Simulation summary

Calculations on the aqueous cleavage of the Si-N bond of Si(NH2)3-N(SiH3)2 (a cluster model of silicon nitride) by H3PO4 (3 further explicit waters, etchant at 1 mol/L, associative path) with r2SCAN-D4/SMD//B3LYP-D4 (remark: this method missed its lab check) yield a Gibbs energy of the third reaction intermediate (adduct) minus the summed Gibbs energies of the individual reactants at 25 °C of -38.2 kJ/mol, a Gibbs energy of the fourth transition state relative to the separated reactants (Si-O forms and H transfer, 25 °C) of -18.5 kJ/mol, a G(INT4, adduct) − G(separated reactants) at 25 °C of -105.0 kJ/mol, a Gibbs energy at 25 °C of transition state 5 (2 hydrogen transfers) with respect to the infinitely separated reactants of -45.3 kJ/mol, a ΔG for forming the fifth intermediate, an adduct, from the separate reactants at 25 °C of -53.0 kJ/mol and a free energy of the sixth transition state (Si-N bond breaking) relative to the isolated reactants at 25 °C of -46.3 kJ/mol.
Calculations on the aqueous cleavage of the Si-O bond of Si(OH)F2-OSiH3 (a cluster model of SiO2) by HO2⁻ (keeping its O-O bond) (3 further explicit waters, etchant at 1 mol/L, associative path) with ωB97M-V/SMD//B3LYP-D4 (remark: this method missed its lab check) yield a Gibbs energy of the third reaction intermediate (adduct) minus the summed Gibbs energies of the individual reactants at 25 °C of 11.5 kJ/mol, a fourth transition-state free energy with respect to infinitely separated reactants (silicon–oxygen bond cleavage, 25 °C) of 11.6 kJ/mol and a Gibbs free energy of the product complex relative to the separated reactants at 25 °C of -29.4 kJ/mol.